crystal	symmetry	case	functional	remark	result
gas-phase dissociative electron attachment e⁻ + GaMe2(SH) → GaMe2⁻ + SH	-	-	PBE0-D3(BJ)//ωB97X-D3(BJ)	not checked against measurements	thermochemical threshold at 0 K 2.89 eV
wurtzite gallium mononitride	-	sodium atom occupying a gallium lattice site (Na_Ga), charge 0, spin 1, about Cs symmetry, nucleus: N with 3 Ga at 1.87 to 1.88 Å and 1 Na at 2.18 Å, 3.64 Å from the atom with the most spin	PBEsol on HSE06 geometries	-	isotropic hyperfine parameter A_iso of ¹⁴N 2.15 MHz; ¹⁴N anisotropic hyperfine constant b (A∥ = a + 2b) 3.15 MHz; ¹⁴N NQCC -1.48 MHz; net spin within the atom's Voronoi cell 0.141 electrons
InGaZnO4	P2/m	Li on Zn's site next to a vacancy of In, with its cations ordered, on the In site with 6 O neighbours at a mean 2.19 Å, net spin 1 μB at charge -1 and 2 μB at charge -2, in a metastable form at charge -1	HISS	may be a broken-symmetry spin state; one charge is never the lowest (negative U); the carrier changes its orbital on the way; such barriers missed their lab check, and real ones can be far lower	Marcus barrier height for hole trapping at the defect with charge -2 0.00 eV
amorphous SiO2 with 4.1 OH/nm²	-	tricarbonyl(cycloheptatriene)molybdenum adsorbed on a full inhibitor layer of bis(dimethylamino)dimethylsilane (bound by SiMe2(NMe2)2 + H* → SiC4H12N* + C2H7N; 2.1 per nm²), A = 1.45 nm², P = 10 Pa	transition-state theory on optB88-vdW//r2SCAN+rVV10	not checked against measurements; one patch of a glass that a learned potential made; the slab has a lower form; with estimated vibrations	log10 of the equilibrium fractional coverage by the intact molecule at 250 °C, ignoring reactions -4.4
amorphous HfO2 with 6.7 OH per nm²	-	reaction O-H* + HfCp(NMe2)3 → O-Hf(C5H5)(NMe2)2* + HNMe2 (HfCp(NMe2)3 = (cyclopentadienyl)tris(dimethylamido)hafnium) at a full inhibitor layer of methanesulfonic acid (bound by MeSO3H + OH* → CH3SO3* + H2O; 4.2 per nm²), 1.19 nm² cell, gas at 10 Pa	transition-state theory on r2SCAN+rVV10	not checked against measurements; a higher saddle may lie on the way; a product has no bond to the surface, and might desorb; a surface atom is drawn up, over an unknown barrier; an unconfirmed saddle; one patch of a glass that a learned potential made; with estimated vibrations	log10 of the net turnover frequency in s⁻¹ at 150 °C, neglecting competing reactions -29.5; log10 of the net turnover frequency in s⁻¹ at 250 °C, neglecting competing reactions -25.2; log10 of the net turnover frequency in s⁻¹ at 350 °C, neglecting competing reactions -22.3
aqueous [Cu(OH)(H2O)]	-	linear, singlet	B3LYP-D4/C-PCM with no outer waters	-	highest harmonic vibrational frequency 3800 cm⁻¹
antipolar orthorhombic (Pbca) Hf0.5Zr0.5O2 with Yb on 18.8% of the cation sites and compensating vacancies on 4.69% of the O sites	-	stress-free, one quasi-random Hf13Zr13Yb6O61 cell	DFT (PBEsol)	not checked against measurements; a more distorted form of the stress-free antipolar phase is lower	smallest of the three pseudocubic lattice parameters 5.084 Å; intermediate edge length of the pseudocubic cell 5.123 Å; max(apc, bpc, cpc) 5.203 Å
a-In–Ga–Zn–O with cation ratio In:Ga:Zn = 1:2:1	-	O atom (bonded to 3 Ga; 2.62 Å from the defect) at interstitial H (charge +1; as a hydroxyl; nearest metals Ga at 2.4 Å, Ga at 2.4 Å, Zn at 2.4 Å, Ga at 2.7 Å and Zn at 2.8 Å)	r2SCAN meta-GGA	not checked against measurements; a learned potential made the glass; without the cell's charged background, about 0.2 eV higher per unit of positive charge; with the core hole its sign may differ	O 1s binding energy shift in the initial-state approximation, relative to the O mean in the pristine film 0.03 eV; initial-state contribution to the O 1s binding energy shift, referenced to the same atom with no defect present 0.06 eV